compound	space group	system	functional	remark	result
wurtzite gallium mononitride	P6_3mc	N interstitial adjacent to a N interstitial (N_i–N_i), charge +1, spin 1/2, about C1 symmetry, nucleus: N with 2 N at 1.34 to 1.40 Å and 1 Ga at 1.87 Å, part of the defect and with the most spin, mean of 2 alike	r²SCAN on HSE06 geometries	in a test radical the isotropic part was over 25% off the all-electron value	¹⁴N isotropic hyperfine coupling constant 31.1 MHz; b(¹⁴N) in A∥ = a + 2b 22.6 MHz
β-trisilicon tetranitride	P6_3/m	substitutional Ge on the Si site adjacent to a Si monovacancy (GeSi–VSi), charge -1, spin 1/2, about C1 symmetry, nucleus: N with 3 Si at 1.73 to 1.75 Å, 2.84 Å from the atom with the most spin	PBEsol on HSE06 geometries	-	¹⁴N isotropic hyperfine coupling constant 2.35 MHz; b(¹⁴N) in A∥ = a + 2b 1.63 MHz; ¹⁴N nuclear quadrupole coupling constant -1.71 MHz; net unpaired spin inside the atomic Voronoi polyhedron 0.030 electrons
wurtzite AlN	P63mc	C on N's site next to a vacancy of Al, charge -1, spin 1/2, about Cs symmetry, nucleus: N with 3 Al at 1.80 to 1.83 Å, 3.44 Å from the atom with the most spin, mean of 2 alike	r²SCAN on HSE06 geometries	this charge is never the stable one; in a test radical the isotropic part was over 25% off the all-electron value	¹⁴N isotropic hyperfine coupling constant 6.10 MHz; b(¹⁴N) in A∥ = a + 2b 3.64 MHz
sinoite (disilicon dinitride oxide)	-	N antisite on the O site (NO), charge 0, spin 1/2, about Cs symmetry, nucleus: N with 2 Si at 1.70 Å, part of the defect and with the most spin	DD-PBE0 on HSE06 geometries	-	¹⁴N isotropic hyperfine coupling constant 27.1 MHz; b(¹⁴N) in A∥ = a + 2b 38.6 MHz; ¹⁴N nuclear quadrupole coupling constant 5.60 MHz; net unpaired spin inside the atomic Voronoi polyhedron 0.843 electrons